Relaxed structures from a DFT study of these cases:
- H2 adsorbed on β-Si3N4(0001) with 6.0 OH and 6.0 NH per nm², carrying the product of O-H* + Ru(PhEt)(Et-chd) → O-Ru(PhEt)(Et-chd·H)*
- the reaction Ru(PhEt)(Et-chd·H)* + H2 → RuH(PhEt)* + Et-chd·H2 on β-Si3N4(0001) with 6.0 OH and 6.0 NH per nm², carrying the product of O-H* + Ru(PhEt)(Et-chd) → O-Ru(PhEt)(Et-chd·H)*
- the reaction Ru(PhEt)(Et-chd·H)* + H2 → RuH(PhEt)(Et-chd·H)* + H* (with that H on an atom that held the fragment) on β-Si3N4(0001) with 6.0 OH and 6.0 NH per nm², carrying the product of O-H* + Ru(PhEt)(Et-chd) → O-Ru(PhEt)(Et-chd·H)*
- the reaction Ru(PhEt)(Et-chd·H)* + H2 → Ru(Et-chd·H)(H2)* + PhEt (with further changes of bonds) on β-Si3N4(0001) with 6.0 OH and 6.0 NH per nm², carrying the product of O-H* + Ru(PhEt)(Et-chd) → O-Ru(PhEt)(Et-chd·H)*

They can include metastable forms and reference structures, such as a clean host or a free molecule. Learned potentials proposed many of the starting structures, and made any amorphous part.

A slab (C16H58N60O9RuSi45), relaxed in r2SCAN+rVV10 with the first 60 atoms held:
189
Lattice="13.1581 0 0 -6.5791 11.3953 0 0 0 30" pbc="T T F"
H 10.907 0.976 6
H 6.859 1.361 6
H 1.971 1.461 6
H 4.328 4.775 6
H 0.28 5.159 6
H 8.55 5.26 6
H -2.251 8.573 6
H 6.859 8.958 6
H 1.971 9.058 6
H 4.546 1.866 6.36
H -0.657 2.727 6.36
H 9.269 3.005 6.359
H -2.033 5.664 6.36
H 5.922 6.525 6.36
H 2.689 6.803 6.359
H 4.546 9.463 6.36
H -0.657 10.323 6.36
H -3.89 10.602 6.359
N 8.772 0 7.197
Si 10.487 0.212 7.197
Si 7.731 1.379 7.197
Si 1.52 2.207 7.197
N -0.203 2.392 7.197
N 4.609 2.426 7.197
N 8.752 2.779 7.197
N 2.193 3.798 7.197
Si 3.908 4.011 7.197
Si 1.152 5.177 7.197
Si 8.099 6.006 7.197
N -1.97 6.225 7.197
N 6.376 6.191 7.197
N 2.173 6.577 7.197
N -4.386 7.597 7.197
Si -2.672 7.809 7.197
Si 7.731 8.975 7.197
Si 1.52 9.804 7.197
N -0.203 9.989 7.197
N 4.609 10.023 7.197
N -4.406 10.375 7.197
N 4.386 0 8.649
N 10.985 1.02 8.649
N 1.97 1.372 8.649
N 6.783 1.406 8.649
Si 5.059 1.591 8.649
Si -1.152 2.42 8.649
Si 9.251 3.586 8.649
N -2.193 3.799 8.649
N 4.406 4.818 8.649
N 0.203 5.205 8.649
N 8.549 5.171 8.649
Si -1.52 5.389 8.649
Si 5.427 6.218 8.649
Si 2.672 7.384 8.649
N 4.386 7.597 8.649
N -2.173 8.617 8.649
N 1.97 8.969 8.649
N 6.782 9.003 8.649
Si 5.059 9.188 8.649
Si -1.152 10.017 8.649
Si -3.908 11.183 8.649
N 8.771 0.001 10.126
Si 10.493 0.195 10.096
Si 7.737 1.392 10.099
Si 1.515 2.205 10.128
N -0.214 2.392 10.095
N 4.617 2.414 10.097
N 8.764 2.791 10.097
N 2.196 3.8 10.125
Si 3.914 3.999 10.1
Si 1.163 5.187 10.092
Si 8.082 6.008 10.097
N -1.969 6.21 10.091
N 6.355 6.184 10.101
N 2.185 6.59 10.096
N -4.386 7.595 10.118
Si -2.668 7.799 10.099
Si 7.737 8.985 10.099
Si 1.501 9.807 10.097
N -0.223 9.995 10.1
N 4.613 10.002 10.099
N -4.398 10.39 10.103
N 11.002 0.986 11.548
Si -1.159 2.399 11.549
N 0.217 5.232 11.537
Si -1.507 5.38 11.542
N 6.792 8.968 11.541
N 4.381 0.008 11.637
N 1.948 1.399 11.604
N 6.8 1.44 11.555
Si 5.072 1.588 11.558
Si 9.248 3.607 11.554
N -2.19 3.792 11.64
N 4.411 4.788 11.561
N 8.517 5.173 11.551
Si 5.413 6.199 11.564
Si 2.666 7.406 11.554
N -2.168 8.597 11.552
N 1.94 8.975 11.55
Si 5.084 9.171 11.555
Si -1.178 10.012 11.559
Si -3.931 11.212 11.573
N 4.383 7.591 11.657
N -2.046 6.222 12.937
N -4.462 10.362 12.941
Si 10.48 0.212 13.014
Si 7.742 1.369 13.014
N -0.19 2.44 12.973
N 4.549 2.433 12.974
N 8.782 2.734 12.965
Si 3.866 4.011 13.024
Si 1.153 5.166 12.997
Si 8.116 6.025 13.015
N 6.407 6.218 12.978
N 2.194 6.531 12.96
Si -2.685 7.824 13.023
Si 7.736 8.976 13.015
Si 1.532 9.821 13.014
N -0.168 10.036 12.96
N 4.564 10.026 12.962
Si 1.521 2.17 13.144
N 8.78 0.004 13.166
N 2.169 3.799 13.186
N -4.386 7.607 13.157
H -0.495 3.235 13.529
H 4.034 1.801 13.591
H 9.564 2.631 13.611
H -2.526 5.601 13.589
H 2.977 6.422 13.604
H 6.112 6.954 13.619
H 4.097 9.401 13.618
H -0.49 10.733 13.631
H -4.49 11.001 13.747
H 11.883 1.454 14.088
H -0.629 5.844 14.057
H 5.989 1.958 14.151
H 8.459 4.224 14.198
H 5.272 5.207 14.193
H 1.871 8.015 14.188
H -1.211 8.942 14.162
H 6.024 9.589 14.214
O 10.997 1.081 14.301
O 6.761 1.383 14.317
O 4.366 4.872 14.327
O 0.122 5.245 14.262
O 8.631 5.175 14.314
O -2.088 8.562 14.337
O 2.035 8.967 14.315
O 6.751 8.952 14.324
O 1.942 1.318 14.431
H 4.156 0.054 14.472
H -0.349 3.37 15.351
H -4.1 10.12 15.369
C 4.246 0 15.557
H 4.552 2.224 15.707
H -1.317 11.037 15.769
C -3.386 10.426 16.127
C 4.115 1.362 16.204
C 0.131 3.091 16.272
H 1.396 4.84 16.259
H 12.121 1.282 16.456
H -2.906 9.504 16.474
Ru 1.972 1.704 16.648
C 1.126 3.93 16.772
C -0.277 1.896 16.918
H 6.089 10.372 17.291
C -4.066 11.119 17.262
C 3.992 1.443 17.595
H -4.903 10.56 17.676
H 6.662 1.878 17.767
H 4.718 3.446 17.773
H 4.608 11.171 17.814
C 1.818 3.465 17.908
C 0.288 1.531 18.156
C 5.546 10.74 18.163
C 3.576 0.156 18.266
H 2.652 4.033 18.296
C 4.682 2.528 18.366
H -2.18 10.826 18.378
C 1.357 2.325 18.639
C 6.112 2.079 18.688
H 5.301 9.885 18.794
C 12.95 0.356 18.947
H 6.643 2.854 19.243
H 3.178 0.352 19.265
H 6.115 1.169 19.289
H 4.157 2.749 19.302
H -5.929 11.262 19.417
H 1.849 2.046 19.562
H 12.353 0.759 19.774

A slab (C16H60N60O9RuSi45), relaxed in r2SCAN+rVV10 with the first 60 atoms held:
191
Lattice="13.1581 0 0 -6.5791 11.3953 0 0 0 30" pbc="T T F"
H 10.907 0.976 6
H 6.859 1.361 6
H 1.971 1.461 6
H 4.328 4.775 6
H 0.28 5.159 6
H 8.55 5.26 6
H -2.251 8.573 6
H 6.859 8.958 6
H 1.971 9.058 6
H 4.546 1.866 6.36
H -0.657 2.727 6.36
H 9.269 3.005 6.359
H -2.033 5.664 6.36
H 5.922 6.525 6.36
H 2.689 6.803 6.359
H 4.546 9.463 6.36
H -0.657 10.323 6.36
H -3.89 10.602 6.359
N 8.772 0 7.197
Si 10.487 0.212 7.197
Si 7.731 1.379 7.197
Si 1.52 2.207 7.197
N -0.203 2.392 7.197
N 4.609 2.426 7.197
N 8.752 2.779 7.197
N 2.193 3.798 7.197
Si 3.908 4.011 7.197
Si 1.152 5.177 7.197
Si 8.099 6.006 7.197
N -1.97 6.225 7.197
N 6.376 6.191 7.197
N 2.173 6.577 7.197
N -4.386 7.597 7.197
Si -2.672 7.809 7.197
Si 7.731 8.975 7.197
Si 1.52 9.804 7.197
N -0.203 9.989 7.197
N 4.609 10.023 7.197
N -4.406 10.375 7.197
N 4.386 0 8.649
N 10.985 1.02 8.649
N 1.97 1.372 8.649
N 6.783 1.406 8.649
Si 5.059 1.591 8.649
Si -1.152 2.42 8.649
Si 9.251 3.586 8.649
N -2.193 3.799 8.649
N 4.406 4.818 8.649
N 0.203 5.205 8.649
N 8.549 5.171 8.649
Si -1.52 5.389 8.649
Si 5.427 6.218 8.649
Si 2.672 7.384 8.649
N 4.386 7.597 8.649
N -2.173 8.617 8.649
N 1.97 8.969 8.649
N 6.782 9.003 8.649
Si 5.059 9.188 8.649
Si -1.152 10.017 8.649
Si -3.908 11.183 8.649
N 8.772 0.001 10.125
Si 10.494 0.198 10.097
Si 7.738 1.392 10.099
Si 1.512 2.211 10.109
N -0.217 2.396 10.101
N 4.617 2.414 10.096
N 8.767 2.79 10.099
N 2.195 3.804 10.119
Si 3.914 3.999 10.098
Si 1.161 5.19 10.094
Si 8.083 6.006 10.098
N -1.968 6.208 10.095
N 6.357 6.188 10.1
N 2.184 6.592 10.098
N -4.385 7.593 10.119
Si -2.666 7.798 10.101
Si 7.737 8.981 10.097
Si 1.501 9.807 10.098
N -0.223 9.994 10.101
N 4.613 10.004 10.1
N -4.397 10.384 10.098
N 11.001 0.991 11.549
N 0.217 5.23 11.541
N 6.79 8.969 11.539
N 4.382 0.007 11.64
N 1.958 1.395 11.563
N 6.798 1.437 11.552
Si 5.072 1.588 11.557
Si -1.154 2.402 11.567
Si 9.249 3.603 11.56
N 4.416 4.791 11.555
N 8.519 5.171 11.551
Si -1.506 5.384 11.554
Si 5.414 6.202 11.564
Si 2.663 7.405 11.559
N -2.168 8.594 11.555
N 1.938 8.974 11.552
Si 5.081 9.173 11.557
Si -1.178 10.009 11.563
Si -3.925 11.205 11.562
N -2.188 3.793 11.66
N 4.381 7.592 11.662
N -4.453 10.344 12.923
Si 10.467 0.214 13.008
Si 7.731 1.365 13.017
N -0.17 2.418 12.992
N 4.558 2.434 12.973
N 8.77 2.732 12.97
Si 3.88 4.013 13.016
Si 1.153 5.162 13.002
Si 8.116 6.018 13.017
N -2.034 6.234 12.952
N 6.408 6.213 12.977
N 2.183 6.535 12.967
Si -2.69 7.831 13.031
Si 7.733 8.968 13.012
Si 1.526 9.817 13.016
N -0.175 10.027 12.968
N 4.564 10.032 12.965
Si 1.548 2.181 13.071
N 8.769 0 13.156
N 2.182 3.802 13.156
N 8.768 7.6 13.159
H 4.025 1.808 13.584
H 9.552 2.621 13.615
H -0.459 3.175 13.615
H -2.512 5.611 13.603
H 2.962 6.429 13.616
H 6.111 6.943 13.625
H 4.093 9.407 13.62
H -0.491 10.73 13.637
H -4.371 10.934 13.754
H 11.831 1.469 14.128
H -0.609 5.79 14.114
H 5.977 1.943 14.168
H 8.459 4.215 14.193
H 5.27 5.2 14.213
H 1.87 8.023 14.211
H -1.252 8.958 14.211
H 6.017 9.583 14.206
O 10.944 1.093 14.299
O 2.105 1.324 14.307
O 6.746 1.36 14.318
O 4.361 4.872 14.326
O 0.14 5.182 14.282
O 8.632 5.166 14.316
O 2.04 8.976 14.32
O 6.753 8.958 14.324
O -2.142 8.597 14.354
H 4.212 0.074 14.778
H -4.089 10.08 15.474
H 0.056 1.583 15.648
C 4.135 0.079 15.866
H 0.221 0.748 15.885
H 4.273 2.318 15.859
H -1.454 11.189 16.244
Ru 1.621 1.576 16.334
H 10.846 4.001 16.293
C -3.525 10.467 16.32
C 3.819 1.472 16.374
H -0.022 4.837 16.626
H 4.172 10.723 16.668
C -1.58 3.389 16.81
H -3.063 9.587 16.786
H 5.847 10.201 16.857
C -0.303 3.859 16.989
H 10.176 1.785 17.171
C 11.192 2.133 17.324
C -4.423 11.159 17.305
C 4.909 10.37 17.392
H -5.276 10.572 17.641
C 3.401 1.67 17.691
C 0.657 3.079 17.694
H 3.795 3.769 17.814
H 4.57 9.41 17.785
C 12.084 1.344 18.011
H 1.512 3.598 18.104
C 0.267 1.81 18.209
H 5.928 2.551 18.303
C 3.016 0.388 18.398
C 3.791 2.892 18.469
C 5.089 11.39 18.525
H -2.693 11.159 18.655
H 0.824 1.352 19.013
H 10.721 0.088 19.066
C 5.182 2.707 19.084
H 5.829 11.022 19.241
H 2.484 0.586 19.328
H 3.073 3.083 19.274
H 5.205 1.842 19.749
H 5.471 3.584 19.664

A slab (C16H60N60O9RuSi45), relaxed in r2SCAN+rVV10 with the first 60 atoms held:
191
Lattice="13.1581 0 0 -6.5791 11.3953 0 0 0 30" pbc="T T F"
H 10.907 0.976 6
H 6.859 1.361 6
H 1.971 1.461 6
H 4.328 4.775 6
H 0.28 5.159 6
H 8.55 5.26 6
H -2.251 8.573 6
H 6.859 8.958 6
H 1.971 9.058 6
H 4.546 1.866 6.36
H -0.657 2.727 6.36
H 9.269 3.005 6.359
H -2.033 5.664 6.36
H 5.922 6.525 6.36
H 2.689 6.803 6.359
H 4.546 9.463 6.36
H -0.657 10.323 6.36
H -3.89 10.602 6.359
N 8.772 0 7.197
Si 10.487 0.212 7.197
Si 7.731 1.379 7.197
Si 1.52 2.207 7.197
N -0.203 2.392 7.197
N 4.609 2.426 7.197
N 8.752 2.779 7.197
N 2.193 3.798 7.197
Si 3.908 4.011 7.197
Si 1.152 5.177 7.197
Si 8.099 6.006 7.197
N -1.97 6.225 7.197
N 6.376 6.191 7.197
N 2.173 6.577 7.197
N -4.386 7.597 7.197
Si -2.672 7.809 7.197
Si 7.731 8.975 7.197
Si 1.52 9.804 7.197
N -0.203 9.989 7.197
N 4.609 10.023 7.197
N -4.406 10.375 7.197
N 4.386 0 8.649
N 10.985 1.02 8.649
N 1.97 1.372 8.649
N 6.783 1.406 8.649
Si 5.059 1.591 8.649
Si -1.152 2.42 8.649
Si 9.251 3.586 8.649
N -2.193 3.799 8.649
N 4.406 4.818 8.649
N 0.203 5.205 8.649
N 8.549 5.171 8.649
Si -1.52 5.389 8.649
Si 5.427 6.218 8.649
Si 2.672 7.384 8.649
N 4.386 7.597 8.649
N -2.173 8.617 8.649
N 1.97 8.969 8.649
N 6.782 9.003 8.649
Si 5.059 9.188 8.649
Si -1.152 10.017 8.649
Si -3.908 11.183 8.649
N 8.772 0.001 10.125
Si 10.494 0.198 10.098
Si 7.738 1.392 10.099
Si 1.512 2.21 10.11
N -0.217 2.396 10.102
N 4.617 2.414 10.096
N 8.767 2.79 10.099
N 2.195 3.803 10.119
Si 3.914 3.999 10.098
Si 1.162 5.189 10.093
Si 8.083 6.006 10.098
N -1.968 6.208 10.095
N 6.357 6.187 10.1
N 2.184 6.592 10.098
N -4.385 7.593 10.119
Si -2.667 7.798 10.101
Si 7.737 8.981 10.097
Si 1.501 9.807 10.098
N -0.223 9.994 10.101
N 4.613 10.004 10.099
N -4.397 10.384 10.098
N 0.217 5.23 11.539
N 6.79 8.968 11.539
N 4.382 0.007 11.64
N 11.001 0.991 11.551
N 1.958 1.396 11.565
N 6.798 1.437 11.553
Si 5.072 1.588 11.558
Si -1.153 2.402 11.568
Si 9.249 3.603 11.56
N 4.415 4.791 11.555
N 8.52 5.171 11.551
Si -1.506 5.384 11.553
Si 5.414 6.202 11.564
Si 2.663 7.405 11.559
N -2.169 8.595 11.555
N 1.938 8.974 11.552
Si 5.081 9.173 11.556
Si -1.178 10.01 11.563
Si -3.926 11.206 11.562
N -2.188 3.793 11.66
N 4.381 7.592 11.661
N -4.456 10.345 12.924
Si 10.468 0.213 13.01
Si 7.731 1.364 13.017
N -0.17 2.419 12.994
N 4.558 2.434 12.973
N 8.769 2.733 12.97
Si 3.879 4.014 13.016
Si 1.152 5.162 13
Si 8.116 6.018 13.017
N -2.035 6.234 12.951
N 6.408 6.212 12.977
N 2.184 6.534 12.966
Si -2.69 7.831 13.031
Si 7.732 8.968 13.011
Si 1.526 9.817 13.016
N -0.175 10.027 12.968
N 4.564 10.03 12.965
Si 1.547 2.181 13.075
N 8.77 0 13.157
N 2.181 3.802 13.158
N 8.768 7.6 13.157
H 4.025 1.808 13.586
H 9.551 2.623 13.616
H -0.461 3.175 13.616
H -2.513 5.611 13.601
H 2.963 6.428 13.615
H 6.111 6.942 13.625
H 4.093 9.405 13.618
H -0.491 10.729 13.637
H -4.379 10.938 13.753
H 11.835 1.464 14.132
H -0.614 5.794 14.101
H 5.977 1.944 14.167
H 8.459 4.216 14.194
H 5.27 5.2 14.211
H 1.869 8.022 14.208
H -1.252 8.957 14.211
H 6.016 9.582 14.204
O 10.948 1.088 14.305
O 2.099 1.325 14.315
O 6.745 1.36 14.318
O 4.36 4.872 14.326
O 0.135 5.188 14.276
O 8.633 5.167 14.315
O 2.039 8.973 14.319
O 6.751 8.955 14.322
O -2.142 8.597 14.353
H 4.205 0.066 14.768
H -4.11 10.091 15.467
H 0.064 1.605 15.685
C 4.135 0.066 15.857
H 0.22 0.773 15.929
H 4.3 2.304 15.864
H -1.456 11.162 16.228
H -2.238 4.023 16.288
C -3.535 10.464 16.31
C 3.838 1.459 16.375
Ru 1.639 1.587 16.352
H 0.058 4.854 16.582
C -1.506 3.423 16.821
H -3.081 9.575 16.767
C -0.227 3.89 16.976
H 10.232 1.858 17.246
C -4.417 11.158 17.309
C 11.253 2.188 17.383
H 3.49 10.951 17.507
H -5.276 10.579 17.641
C 3.431 1.651 17.697
C 0.736 3.12 17.69
H 3.863 3.742 17.835
C 12.14 1.42 18.095
H 1.6 3.643 18.076
C 0.34 1.87 18.246
H 5.969 2.481 18.328
C 3.038 0.367 18.398
H 5.842 10.736 18.377
C 3.838 2.861 18.484
H -2.674 11.127 18.641
C 3.73 11.083 18.564
C 11.753 0.125 18.753
H 9.612 0.418 18.978
H 0.901 1.439 19.063
C 5.221 2.646 19.106
H 3.553 10.132 19.067
H 2.517 0.562 19.335
H 3.118 3.06 19.286
H 5.523 3.514 19.694
H 11.985 0.203 19.823
H 5.225 1.775 19.765

A slab (C16H58N60O9RuSi45), relaxed in r2SCAN+rVV10 with the first 60 atoms held:
189
Lattice="13.1581 0 0 -6.5791 11.3953 0 0 0 30" pbc="T T F"
H 10.907 0.976 6
H 6.859 1.361 6
H 1.971 1.461 6
H 4.328 4.775 6
H 0.28 5.159 6
H 8.55 5.26 6
H -2.251 8.573 6
H 6.859 8.958 6
H 1.971 9.058 6
H 4.546 1.866 6.36
H -0.657 2.727 6.36
H 9.268 3.005 6.359
H -2.033 5.664 6.36
H 5.922 6.525 6.36
H 2.69 6.803 6.359
H 4.546 9.463 6.36
H -0.657 10.323 6.36
H -3.89 10.602 6.359
N 8.772 0 7.197
Si 10.487 0.212 7.197
Si 7.731 1.378 7.197
Si 1.52 2.207 7.197
N -0.203 2.392 7.197
N 4.609 2.426 7.197
N 8.752 2.779 7.197
N 2.193 3.798 7.197
Si 3.908 4.011 7.197
Si 1.152 5.177 7.197
Si 8.099 6.006 7.197
N -1.97 6.225 7.197
N 6.376 6.19 7.197
N 2.173 6.577 7.197
N -4.386 7.597 7.197
Si -2.672 7.809 7.197
Si 7.731 8.975 7.197
Si 1.52 9.804 7.197
N -0.203 9.989 7.197
N 4.609 10.023 7.197
N -4.406 10.375 7.197
N 4.386 0 8.649
N 10.985 1.02 8.649
N 1.97 1.372 8.649
N 6.782 1.406 8.649
Si 5.059 1.591 8.649
Si -1.152 2.42 8.649
Si 9.251 3.586 8.649
N -2.193 3.798 8.649
N 4.406 4.818 8.649
N 0.203 5.205 8.649
N 8.549 5.171 8.649
Si -1.52 5.39 8.649
Si 5.427 6.218 8.649
Si 2.672 7.384 8.649
N 4.386 7.597 8.649
N -2.173 8.617 8.649
N 1.97 8.969 8.649
N 6.782 9.003 8.649
Si 5.059 9.188 8.649
Si -1.152 10.017 8.649
Si -3.908 11.183 8.649
N 8.77 0.001 10.126
Si 10.492 0.195 10.096
Si 7.737 1.392 10.099
Si 1.515 2.205 10.129
N -0.214 2.392 10.096
N 4.616 2.414 10.097
N 8.764 2.791 10.098
N 2.195 3.801 10.126
Si 3.913 3.999 10.1
Si 1.162 5.187 10.093
Si 8.082 6.008 10.098
N -1.969 6.21 10.091
N 6.355 6.184 10.101
N 2.185 6.59 10.097
N -4.386 7.595 10.118
Si -2.668 7.799 10.099
Si 7.737 8.985 10.099
Si 1.5 9.807 10.097
N -0.223 9.995 10.1
N 4.612 10.003 10.099
N -4.398 10.39 10.104
N 11.002 0.986 11.547
Si -1.159 2.399 11.55
N 0.217 5.232 11.539
Si -1.507 5.38 11.543
N 6.792 8.969 11.541
N 4.38 0.009 11.638
N 1.947 1.399 11.604
N 6.799 1.44 11.555
Si 5.071 1.588 11.558
Si 9.248 3.607 11.555
N -2.19 3.792 11.642
N 4.411 4.788 11.561
N 8.517 5.173 11.551
Si 5.413 6.199 11.565
Si 2.667 7.406 11.554
N -2.169 8.596 11.552
N 1.94 8.975 11.551
Si 5.084 9.171 11.555
Si -1.178 10.012 11.559
Si -3.932 11.211 11.574
N 4.383 7.591 11.657
N -2.046 6.222 12.939
N -4.461 10.361 12.942
Si 10.477 0.212 13.011
Si 7.74 1.369 13.015
N -0.191 2.438 12.976
N 4.548 2.433 12.974
N 8.781 2.734 12.965
Si 3.865 4.011 13.023
Si 1.154 5.168 12.999
Si 8.116 6.024 13.016
N 6.407 6.217 12.978
N 2.196 6.532 12.96
Si -2.685 7.824 13.024
Si 7.736 8.976 13.016
Si 1.531 9.82 13.014
N -0.17 10.036 12.961
N 4.562 10.026 12.962
Si 1.522 2.169 13.145
N 8.777 0.004 13.165
N 2.167 3.799 13.187
N -4.386 7.606 13.159
H -0.496 3.232 13.533
H 4.031 1.801 13.589
H 9.563 2.629 13.61
H -2.524 5.601 13.591
H 2.979 6.424 13.604
H 6.112 6.953 13.62
H 4.094 9.401 13.617
H -0.491 10.733 13.632
H -4.487 11 13.748
H 11.879 1.462 14.073
H 5.985 1.958 14.149
H -0.623 5.853 14.062
H 8.459 4.222 14.197
H 5.27 5.207 14.195
H 1.87 8.017 14.192
H -1.211 8.943 14.162
H 6.02 9.588 14.21
O 10.995 1.085 14.294
O 6.758 1.384 14.316
O 4.363 4.875 14.325
O 8.629 5.173 14.315
O 0.128 5.256 14.268
O -2.089 8.562 14.337
O 2.035 8.969 14.316
O 6.749 8.953 14.323
O 1.949 1.316 14.429
H 4.15 0.047 14.483
H -0.311 3.439 15.347
H -4.103 10.109 15.384
C -2.337 11.386 15.568
H 4.526 2.213 15.695
H -1.32 11.033 15.778
C -3.384 10.413 16.139
C 4.11 1.355 16.212
H 12.115 1.294 16.324
C 0.134 3.107 16.268
H 1.409 4.842 16.386
H -2.902 9.491 16.48
Ru 1.958 1.681 16.658
C -0.3 1.883 16.842
C 1.114 3.909 16.842
H 5.938 3.492 16.955
H 4.334 4.191 17.069
H 6.144 10.319 17.065
C -4.057 11.105 17.279
H 4.601 11.069 17.474
C 4.007 1.438 17.603
C 5.139 3.743 17.655
H -4.886 10.542 17.704
C 5.513 10.644 17.895
C 1.762 3.378 17.981
C 0.208 1.454 18.081
C 3.589 0.153 18.273
H 5.527 4.497 18.341
C 4.677 2.508 18.416
H 2.582 3.921 18.429
H -2.157 10.831 18.384
H 5.23 9.762 18.469
C 1.268 2.211 18.642
C 12.821 0.247 18.787
H 5.552 2.011 18.86
H 3.197 0.348 19.274
H 4.056 2.778 19.278
H -6.098 11.151 19.321
H 12.14 0.613 19.564
H 1.723 1.885 19.57

A slab (C8H46N60O9RuSi45), relaxed in r2SCAN+rVV10 with the first 60 atoms held:
169
Lattice="13.1581 0 0 -6.5791 11.3953 0 0 0 30" pbc="T T F"
H 10.907 0.976 6
H 6.859 1.361 6
H 1.971 1.461 6
H 4.328 4.775 6
H 0.28 5.159 6
H 8.55 5.26 6
H -2.251 8.573 6
H 6.859 8.958 6
H 1.971 9.058 6
H 4.546 1.866 6.36
H -0.657 2.727 6.36
H 9.268 3.005 6.359
H -2.033 5.664 6.36
H 5.922 6.525 6.36
H 2.69 6.803 6.359
H 4.546 9.463 6.36
H -0.657 10.323 6.36
H -3.89 10.602 6.359
N 8.772 0 7.197
Si 10.487 0.212 7.197
Si 7.731 1.378 7.197
Si 1.52 2.207 7.197
N -0.203 2.392 7.197
N 4.609 2.426 7.197
N 8.752 2.779 7.197
N 2.193 3.798 7.197
Si 3.908 4.011 7.197
Si 1.152 5.177 7.197
Si 8.099 6.006 7.197
N -1.97 6.225 7.197
N 6.376 6.19 7.197
N 2.173 6.577 7.197
N -4.386 7.597 7.197
Si -2.672 7.809 7.197
Si 7.731 8.975 7.197
Si 1.52 9.804 7.197
N -0.203 9.989 7.197
N 4.609 10.023 7.197
N -4.406 10.375 7.197
N 4.386 0 8.649
N 10.985 1.02 8.649
N 1.97 1.372 8.649
N 6.782 1.406 8.649
Si 5.059 1.591 8.649
Si -1.152 2.42 8.649
Si 9.251 3.586 8.649
N -2.193 3.798 8.649
N 4.406 4.818 8.649
N 0.203 5.205 8.649
N 8.549 5.171 8.649
Si -1.52 5.39 8.649
Si 5.427 6.218 8.649
Si 2.672 7.384 8.649
N 4.386 7.597 8.649
N -2.173 8.617 8.649
N 1.97 8.969 8.649
N 6.782 9.003 8.649
Si 5.059 9.188 8.649
Si -1.152 10.017 8.649
Si -3.908 11.183 8.649
N 8.772 0 10.122
Si 10.493 0.199 10.099
Si 7.74 1.391 10.098
Si 1.51 2.213 10.1
N -0.218 2.395 10.101
N 4.616 2.413 10.097
N 8.769 2.789 10.099
N 2.193 3.804 10.116
Si 3.913 3.999 10.097
Si 1.16 5.191 10.097
Si 8.085 6.006 10.099
N -1.968 6.206 10.099
N 6.358 6.192 10.1
N 2.184 6.592 10.1
N -4.384 7.594 10.118
Si -2.665 7.796 10.101
Si 7.739 8.982 10.097
Si 1.501 9.806 10.098
N -0.224 9.995 10.102
N 4.613 10.005 10.1
N -4.398 10.386 10.099
N 1.965 1.393 11.547
N 6.799 1.431 11.549
N 4.416 4.796 11.549
N 0.216 5.231 11.547
N 8.521 5.168 11.55
N 6.792 8.984 11.54
N 10.996 0.993 11.551
Si 5.076 1.587 11.557
Si -1.154 2.4 11.569
Si 9.25 3.601 11.562
Si -1.505 5.387 11.563
Si 5.415 6.206 11.562
Si 2.663 7.406 11.562
N -2.164 8.591 11.554
N 1.939 8.975 11.551
Si 5.081 9.18 11.56
Si -1.174 10.005 11.566
Si -3.923 11.202 11.564
N 4.382 0.005 11.656
N -2.187 3.794 11.669
N 4.382 7.596 11.665
N -4.448 10.325 12.923
Si 10.47 0.22 13.016
Si 7.73 1.359 13.015
Si 1.554 2.2 13.029
N -0.154 2.403 12.978
N 4.572 2.446 12.969
N 8.764 2.73 12.97
Si 3.886 4.021 13.01
Si 1.15 5.16 13.008
Si 8.113 6.008 13.018
N -2.02 6.243 12.967
N 6.406 6.208 12.976
N 2.177 6.537 12.971
Si -2.697 7.831 13.029
Si 7.729 8.951 13.01
Si 1.53 9.816 13.017
N -0.172 10.021 12.97
N 4.57 10.039 12.969
N 2.19 3.807 13.132
N 8.771 0 13.152
N 8.766 7.587 13.151
H 4.073 1.818 13.601
H 9.541 2.629 13.623
H -0.462 3.113 13.642
H -2.494 5.621 13.623
H 2.957 6.433 13.62
H 6.113 6.939 13.625
H 4.105 9.417 13.629
H -0.485 10.727 13.636
H -4.041 10.652 13.791
H 5.996 1.96 14.184
H 8.455 4.214 14.214
H 5.258 5.206 14.23
H -0.58 5.763 14.19
H 1.874 8.024 14.211
H 6.027 9.557 14.232
O 10.92 1.092 14.322
O 6.739 1.343 14.314
O 2.16 1.365 14.289
H 11.848 1.376 14.27
O 4.346 4.88 14.326
O 0.164 5.146 14.314
O 8.628 5.165 14.319
O -2.207 8.648 14.35
O 6.749 8.913 14.319
H -1.3 8.977 14.25
O 2.049 8.975 14.319
H 0.41 2.101 15.696
H 6.16 10.919 16.149
Ru 1.842 1.789 16.157
H 1.89 4.57 16.385
H 11.39 0.313 16.957
C 1.506 3.737 16.962
C 5.636 11.011 17.103
C 0.115 3.772 17.431
H -0.458 4.69 17.386
H 5.219 10.035 17.356
C 2.443 2.979 17.756
H 3.494 3.237 17.806
C 0.575 1.469 17.92
C -0.355 2.617 17.926
C 0.02 0.096 18.184
C 1.938 1.761 18.271
H -1.354 2.5 18.33
H -5.735 10.781 18.291
H 2.574 1.029 18.755
H 12.656 0.122 19.15
